We ran HSE06+BSE on SrTaSbO6 in P312 and found that its binding energy of the lowest Q = 0 exciton is 0.895 eV and its refractive index at 589 nm including excitonic effects is 1.990.